Simulation summary

r2SCAN+rVV10 gives YZrTe3 [C2/m] a ρλ product along the least favorable axis of 45.4 ×10⁻¹⁶ Ω m².
DFT (r2SCAN) gives HoNiGa2 [Cmcm] an electronic density of states at the Fermi level N(E_F) of 0.36 per eV per atom.
r2SCAN+rVV10 predicts that Sr5InS6 [C2/m] has a first-neighbor distance r(In–S) of 2.94 Å and a first-neighbor distance r(Sr–S) of 2.98 Å.
DFT (r2SCAN) predicts that VMoPt2 [Cmmm] has a nearest-neighbour Pt–Pt distance of 2.70 Å and a first-neighbor distance r(V–Mo) of 2.70 Å.
DFT (r2SCAN) gives Sr2MgAg2 [P4/mbm] a real part of the relative permittivity at 633 nm of -12 and an imaginary dielectric function ε_2(633 nm) of 7.2.
hybrid DFT (HSE06) predicts that Rb3K2ReO6 [C2/m] has a theoretical direct band gap of 3.77 eV, a theoretical band-gap energy (incl. SOC) of 3.68 eV and a theoretical SOC-corrected minimum direct gap of 3.70 eV.
r2SCAN+rVV10 gives SrLaAgSe3 [Pnma] a mean net atomic charge of Ag from Bader analysis of 0.13 e, a mean net atomic charge of Sr from Bader analysis of 1.54 e, a mean net atomic charge of La from Bader analysis of 1.82 e and a mean net atomic charge of Se from Bader analysis of -1.16 e.
DFT (r2SCAN) gives NiCu4Au2 [I4/mmm] an interband imaginary permittivity ε″ at 0.5 eV of 95, an interband imaginary permittivity ε″ at 0.75 eV of 45, an interband imaginary permittivity ε″ at 1 eV of 22, an interband imaginary permittivity ε″ at 1.25 eV of 17, an interband imaginary permittivity ε″ at 1.5 eV of 18 and an interband imaginary permittivity ε″ at 2 eV of 20.
DFT (r2SCAN) predicts that Eu5Nb4O15 [P-3m1] has a μ_0M_s of 0.26 T and a Fermi-level spin polarization of 49 %.
DFT (r2SCAN) gives TaNb3(PO4)6 [R3] a first-neighbor distance r(P–O) of 1.52 Å, a first-neighbor distance r(Ta–O) of 1.95 Å and a first-neighbor distance r(Nb–O) of 1.97 Å.
r2SCAN+rVV10 gives C7H5MgNO5 [P21/c] a first-neighbor distance r(H–O) of 0.97 Å, a first-neighbor distance r(H–C) of 1.08 Å, a first-neighbor distance r(C–O) of 1.25 Å, a first-neighbor distance r(N–C) of 1.33 Å, a nearest-neighbour C–C distance of 1.39 Å and a first-neighbor distance r(Mg–O) of 2.01 Å.
DFT (r2SCAN) gives In2GeF6 [P-3m1] an average Bader volume of In of 26.1 Å^3, an average Bader volume of Ge of 5.5 Å^3 and an average Bader volume of F of 14.2 Å^3.
DFT (r2SCAN) gives BaLaPd2P2 [P-3m1] an average volume per atom of 22.8 Å³/atom.
DFT (r2SCAN) predicts that CaPdGaGe2 [I4mm] has a ρλ product along the least favorable axis of 21.3 ×10⁻¹⁶ Ω m².
DFT (r2SCAN) gives TlAgSe [Pnma] a conduction-band density-of-states effective mass of 0.77 mₑ, a N_c at 300 K of 1.7e+19 cm^-3, an energy separation to the next conduction band of 0.00 eV, a hole effective mass m_p* of 0.70 mₑ, a density of states effective mass of holes of 1.2 mₑ and an effective density of states at the valence band edge at 300 K of 3.4e+19 cm^-3.
DFT (r2SCAN) gives PrZnSn [P63/mmc] a 5d-projected local density of states at the Fermi level per eV per praseodymium atom of 0.38, a 3d-projected local density of states at the Fermi level per eV per zinc atom of 0.005, a 5s-projected local density of states at the Fermi level per eV per tin atom of 0.005 and a 5p-projected local density of states at the Fermi level per eV per tin atom of 0.11.